| Compound | System | Method | Remark | Result |
|---|---|---|---|---|
| InGaZnO4 (amorphous) | In atom (bonded to 6 O; 3.22 Å from the defect) at interstitial H (charge -1; as a hydroxyl; nearest metals Ga at 2.4 Å, Ga at 2.4 Å, Zn at 2.6 Å, Zn at 3.1 Å and Zn at 3.1 Å) | r2SCAN | not checked against measurements; a learned potential made the glass; metals trap two of the electrons, and in HSE06 such forms are almost never as stable as charge +1; includes a lasting rearrangement of the glass; without the cell's charged background, about 0.2 eV higher per unit of positive charge; with the core hole its sign may differ | initial-state contribution to the In 1s binding energy shift from the average over In atoms in the defect-free film 0.07 eV; initial-state ΔBE(In 1s) vs. the same atom without the defect 0.03 eV |
| a-InGaZnO (In:Ga:Zn = 3:1:1) | O atom (bonded to 2 In, 1 Ga and 1 Zn; 3.87 Å from the defect) at interstitial H (charge -1; as a hydroxyl; nearest metals Zn at 2.3 Å, Zn at 2.4 Å, Ga at 2.5 Å, Ga at 2.6 Å and In at 2.6 Å) | HSE06 on r2SCAN geometries | such values missed their lab check; a learned potential made the glass; it may ionize in a larger cell; metals trap two of the electrons, and in HSE06 such forms are almost never as stable as charge +1 | C_Q (e²qQ/h) of ¹⁷O 2.00 MHz |
| RuHCl(CO)3* + H* → RuCl(CO)3* + H2* on Al-terminated RuAl(100) | - | RPBE//rev-vdW-DF2 | - | ΔE‡ from the separately adsorbed reactants 1.41 eV |
| the gas-phase dissociation GaH2(PH3)⁻ → GaH(PH3)⁻ + H | - | ωB97M-V//ωB97X-D3(BJ) | not checked against measurements | 0 K dissociation energy 2.75 eV |